ZnO in the wurtzite structure, stress-free, uniform polarization reversal through the layered hexagonal structure
functional: LDA
remark: not checked against measurements
switching barrier E_b: 124.4 meV per formula unit

loss of neutral CO on electron ionization of gas-phase Pd(CO) to leave Pd⁺ and 2 free electrons
functional: r²SCAN-D4//ωB97X-D3(BJ)
remark: not checked against measurements
thermochemical threshold E_th(0 K): 10.74 eV

Ti ad-cluster of 4 atoms on Mo(110), lowest form found, unreacted with the surface
functional: PBEsol
remark: the same calculation in r2SCAN+rVV10 missed its lab check
binding energy per atom relative to isolated adatoms (positive = bound): 0.43 eV
energy to remove one atom from the cluster as an isolated adatom: 0.74 eV
energy per atom relative to the bulk metal: -0.25 eV
average binding energy per atom of the supported cluster, free-atom reference (positive = bound): 6.07 eV
energy to split into supported clusters of 2 and 2 atoms: 0.92 eV

F transfer to the surface (RuF4* → RuF3* + F*) on the Al-terminated RuAl(100) slab with a preadsorbed I layer of 4.7 atoms nm⁻², 1.07 nm² cell
functional: optB88-vdW//rev-vdW-DF2
remark: the same calculation in rev-vdW-DF2 missed its lab check on clean surfaces' barriers; the layer rearranges into a higher form than its reference, and a lower one may exist
transition-state energy relative to the adsorbed reactant: 0.78 eV
E_a of the reverse step, with the products adsorbed apart as the reference: 1.66 eV
ΔE_a,app (covered − clean), with gas-phase reference states: 1.60 eV

gallium arsenide in F-43m, ordered substitutional alloy with Al occupying 1/4 of the Ga sites, neutral Ga3AlAs4 cell of symmetry P-43m, in tension along [111], other stresses relaxed
functional: RPBE
true tensile stress at 14.2% strain: 9.94 GPa
true tensile stress at 15% strain: 9.92 GPa
true tensile stress at 16.2% strain: 9.66 GPa
true tensile stress at 17.5% strain: 8.74 GPa

SiI2OCH3(a) → CH3O(a) + SiI2(a) at the Si-terminated NbSi2(10-12) surface
functional: r²SCAN+rVV10//rev-vdW-DF2
remark: not checked against measurements; the surface itself rearranges
reaction energy at infinite separation of the adsorbed species: -0.42 eV

bare tetragonal W2N(001), of the β-Mo2N type, reaction RuO4 → RuO3* + O*, 1.46 nm² cell, gas at 10 Pa
functional: transition-state theory on r²SCAN+rVV10
remark: this method missed its lab check on sticking probabilities; a higher saddle may lie on the way; a structure isn't fully relaxed; other bonds change too; the product can fall back, so it assumes a further step that takes 1 s; the product is barely a minimum; the saddle may be that of another motion; the slab has a lower form
log10 of the net rate per site in s⁻¹ at 150 °C, for this reaction in the absence of competing ones: -11.1
log10 of the net rate per site in s⁻¹ at 250 °C, for this reaction in the absence of competing ones: -8.8
log10 of the net rate per site in s⁻¹ at 350 °C, for this reaction in the absence of competing ones: -7.2
log10 of the net rate per site in s⁻¹ at 450 °C, for this reaction in the absence of competing ones: -6.1

amorphous Si3N4 with one added La atom, charge +1, mean over cells
functional: r²SCAN+rVV10 on r²SCAN geometries
remark: not checked against measurements; a learned potential made the glass; the guest binds to a flaw of the glass in some cells; a lower path may be missing; an electronic state is unsure
ΔE‡ for 10 Å migration from the lowest-energy site: 7.00 eV

gas-phase reaction CF2 → CF + F
functional: ωB97M-V//PBE0-D3(BJ)
bond dissociation enthalpy at 298 K: 522.0 kJ mol⁻¹
reaction free energy at 298 K and 1 bar: 483 kJ mol⁻¹
reaction free energy at 500 K and 1 bar: 456 kJ mol⁻¹
reaction free energy at 700 K and 1 bar: 428 kJ mol⁻¹

2H-molybdenum ditelluride, Re at the Mo position (ReMo), in the growth that favours it most, with chemical potentials relative to the elements of -0.15 eV for Re and -0.54 eV for Mo
functional: r²SCAN+rVV10 with HSE06 band edges
remark: not checked against measurements
formation energy E_f of the defect with charge +1 for a Fermi level at the top of the valence band: 0.18 eV
formation energy E_f of the defect with charge 0 for a Fermi level at the top of the valence band: 1.10 eV
formation energy E_f of the defect with charge -1 for a Fermi level at the top of the valence band: 2.29 eV
formation energy for E_F in the middle of the band gap: 0.78 eV

gas-phase reaction CH3NCHC(CH2)OH → CH2CCHNCH2 + H2O
functional: ωB97M(2)//PBE0-D3(BJ)
remark: not checked against measurements
heat of reaction, ΔH, at 298 K: 153.9 kJ mol⁻¹

gaseous SiH3(NHtBu), name: (tert-butylamino)silane
functional: ωB97M-V without VV10//ωB97X-D3(BJ)
electric dipole moment: 1.36 D